First-principles data

## BSe, ultrathin sheet
PBEsol results
ionization potential: 5.6 eV

## Al3Ru2 (I4/mmm, no. 139), Cu_Al center (next to 6 Al and 8 Ru), 1 in 15
r2SCAN results
electronic density of states near the Fermi level (within about 0.4 eV): 0.331 states/eV per atom

## Ni6Sc2B (Fm-3m, no. 225)
r2SCAN results
remark: doubtful: the average over energy may be far from the value at the Fermi level itself, and can even change the other way
electronic density of states near the Fermi level (within about 0.4 eV): 0.467 states/eV per atom

## W3Nb (Immm, no. 71)
BLYP results
remark: doubtful: the average over energy may be far from the value at the Fermi level itself, and can even change the other way
electronic density of states near the Fermi level (within about 0.4 eV): 0.437 states/eV per atom

## Rh2CuAl8 (C2/m), (010) surface, 20.4 Å film
OFR2 results
work function Φ: 4.4 eV

## HgCuSI (Pna21, no. 33)
SCAN+rVV10 results
calculated Eg^dir: 0.781 eV

## Bi2ZnBa2 (C2/c, no. 15)
vdW-DF3-opt2 results
calculated E_LUMO − E_HOMO: 0.176 eV

## LaNi3Cu2 (P6/mmm), Co substituting for Cu, 1 in 12
AM05 results
remark: doubtful: it includes the strain energy of another functional's geometry
substitutional energy: 0.5 eV

## Pd2YSi (P63/mmc, no. 194)
AM05 results
electronic density of states near the Fermi level (within about 0.2 eV): 0.468 states/eV per atom

## Zr3Fe2Si4(010) surface (C2/m, no. 12), 3.9 Å film
r2SCAN results
surface energy per unit area: 2.2 J m⁻²

## PbFCl-type BaFCl(100) surface, 4.4 Å film
HSE06 results
calculated Eg^dir: 6.810 eV

## CoRuZrHf (F-43m, no. 216)
PBEsol results
θD from the mean sound velocity: 325.0 K

## Mn2ZrLiSe6 (P-3m1, no. 164)
rVV10 results
electronic density of states near the Fermi level (within about 0.4 eV): 0.504 states/eV per atom
spin polarisation of the electronic states near the Fermi level: 21.92 %
highest spin magnetic moment among all atomic sites: 3.454 Bohr magnetons

## AgMgSr2 (Fm-3m, no. 225)
r2SCAN results
electronic density of states near the Fermi level (within about 0.4 eV): 0.787 states/eV per atom

## VMoWSe6 (Cm, no. 8), ultrathin sheet, 1 layer
HSE06+D3(BJ) results
ionization potential: 5.8 eV

## Fe2CoGa (P4/mmm)
r2SCAN results
electronic density of states near the Fermi level (within about 0.4 eV): 0.512 states/eV per atom
spin polarisation of the electronic states near the Fermi level: -30.80 %
highest spin magnetic moment among all atomic sites: 2.783 Bohr magnetons